First-principles data

When the removal of one surface atom as CI4(g) on 4H-SiC(0001) (top Si atoms each bonded to one H) after replacing 9.2 H/nm² with I (0.98 nm² cell) is calculated with RPBE//r2SCAN+rVV10 (remark: not checked against measurements; a rebuilt layer, which a real surface needn't reach; an upper bound; on the hexagonally stacked one of this polytype's two terraces), the removal energy of the most easily removed site found, with surface species providing any ligands is 4.58 eV.